Compound, Space group, System, Functional, Remark, Result
orthorhombic V₂RhPt, Cmmm, "neutral vanadium-on-Rh antisite defect, supercell size: 32 atoms, reference: pure elements", SevenNet-l3i5 (machine-learned potential), -, formation enthalpy 0.8 eV
orthorhombic VW₄Si₁₀, Fmmm, -, vdW-DF3-opt2, -, density of states within about 0.4 eV of the Fermi energy 0.233 states/eV per atom
(010)-oriented monoclinic Sr₂ZnGa₂ surface, C2/m, 4.7 Å slab, HSE06, -, calculated bandgap energy 0.0 eV
Cs3Au2Br, P4/mmm, "(101) surface, 8.0 Å film", PBEsol, -, EA 1.8 eV
(001)-oriented tetragonal TaTi₄C₅ surface, I4/m, 8.7 Å slab, MS-B86bl, -, work function Φ 3.9 eV
tetragonal MgC₂ (magnesium acetylide), P4₂/mnm, -, HSE06, -, calculated largest energy gap near the Fermi level 3.779 eV; calculated ε(lowest unoccupied) − ε(highest occupied) 3.779 eV
Co (cobalt), -, "(0001)-oriented film, about 10 Å thick, with iron in place of the outermost cobalt", HISS, -, density of states within about 0.2 eV of the Fermi energy 0.278 states/eV per atom; spin polarization near the Fermi level -25.38 %; highest spin magnetic moment among all atomic sites 3.135 Bohr magnetons
Ir2PdGa3, P4/mmm, "(110) surface, 10.3 Å film", HSE06, -, work function Φ 5.0 eV
Ti3Co2Al3, P-62m, "neutral Ti-on-Al antisite, 24-atom cell", vdW-DF2, -, density of states within about 0.4 eV of the Fermi energy 0.826 states/eV per atom
orthorhombic ordered K₀.₂₅Na₁.₇₅O, Imm2, -, LDA, -, calculated bandgap energy 1.0 eV
zircon-type lutetium orthovanadate, -, "P_O, 1 of 24 replaced", PBEsol, -, total spin magnetic moment of the cell 1 Bohr magnetons; highest spin magnetic moment among all atomic sites 0.323 Bohr magnetons
tetragonal Ba₂MgZn₃Si₄, P4̄m2, "In_Zn (4-fold site), 1 of 12 replaced", r2SCAN, -, density of states within about 0.4 eV of the Fermi energy 0.215 states/eV per atom
orthorhombic RuAgO₃, Pmmm, "neutral Hᵢ, supercell size: 30 atoms, reference: pure elements", SCAN+rVV10, doubtful: it includes the strain energy of another functional's geometry, formation enthalpy -0.3 eV
rhombohedral Sc₃CF₃, R3̄, "ultrathin sheet, 1L", r2SCAN+D3(BJ)-ATM, -, work function Φ 3.3 eV
WCr2, Fd-3m, "neutral W vacancy, 24-atom cell, Cr-rich", optPBE-vdW, -, formation enthalpy 3.5 eV
trigonal BaSn₂Te₃, P3̄m1, -, PET-OMat-S (machine-learned potential), -, single-crystal elastic constant C44 31.98 GPa; Hill-averaged Poisson ratio 0.262; longitudinal wave velocity of the polycrystalline aggregate 3.265 km/s; S-wave velocity of the polycrystalline material 1.853 km/s; θ_D from the mean sound velocity 184.4 K
monoclinic In₂GaAlP₄, Pm, -, r2SCAN, -, a-axis length 6.976 Å; unit cell dimension b 4.013 Å; unit cell dimension c 13.30 Å
tetragonal Ta₃W, P4/mmm, -, PBEsol, -, bulk elastic modulus 232 GPa
(101̄0)-oriented hexagonal Ca₃IrIn₃Ge₂ surface, P6̄2m, 12.6 Å slab, r2SCAN+SOC, -, density of states within about 0.2 eV of the Fermi energy 0.571 states/eV per atom
Sr2ScO3F, P4/nmm, "(100) surface, 8.0 Å film", HSE06, -, mean nearest-neighbour distance 2.172 Å; slab thickness d between the centres of the outermost atoms 6.591 Å; separation of the closest pair of atoms 1.930 Å
monoclinic Co₂V₂O₇ (cobalt pyrovanadate), C2/m, "(010) surface plane, 8.5 Å slab", HSEsol, -, net magnetic moment μ 0.5 μB per atom
ZrPdIn5, P4/mmm, "neutral In interstitial, 28-atom cell, from the pure elements", r2SCAN, -, formation enthalpy 2.2 eV
Sc2Ti2Ni7Pd5, I-42m, -, r2SCAN, -, density of states within about 0.4 eV of the Fermi energy 0.727 states/eV per atom; ΔE_mix vs. P4/mmm ScTiPd₆ and P4/mmm ScTiNi₆ 48.37 meV atom⁻¹
tetragonal YCoSi, P4/nmm, -, HSE06, -, calculated bandgap energy 0.0 eV
rhombohedral SrZnC₂O₆, R3̄, -, PBEsol, -, single-crystal elastic constant C13 65.46 GPa; single-crystal elastic constant C33 98.75 GPa; single-crystal elastic constant C44 30.94 GPa; Hill-averaged Poisson ratio 0.349
monoclinic Ga₂Al₅PAs₆, Cm, -, HSE06, -, calculated largest energy gap near the Fermi level 2.068 eV; calculated ε(lowest unoccupied) − ε(highest occupied) 2.068 eV
orthorhombic InPd₄Bi₂Sb, Imm2, -, PBEsol, -, mean atomic volume 21 Å³ per atom
orthorhombic TiSnGe₂O₈, Immm, -, HSE06, -, heat of formation -2.1 eV per atom
Bi₂Sb₄SeTe₈, -, "neutral Te_Bi (next to 2 Se and 4 Te) in a sheet, supercell size: 30 atoms, reference: pure elements", r2SCAN+D3(BJ)-ATM, doubtful: it includes the strain energy of another functional's geometry, formation enthalpy 1.5 eV
TiNb2Sb, P42/mmc, "neutral Sb-on-Ti antisite, 32-atom cell, from the pure elements", HSE06, doubtful: it includes the strain energy of another functional's geometry, formation enthalpy 0.7 eV
(0001)-oriented trigonal Pt₂Ga₂Al surface, P3̄m1, 10.3 Å slab, HSE12, -, work function Φ 4.3 eV
tetragonal indium monotelluride, -, "Sb_In (4-fold site), 1 of 16 replaced", r2SCAN, doubtful: two programs disagree under PBEsol, a-axis length 8.587 Å; unit cell dimension c 7.268 Å; change in average atomic volume 0.329 %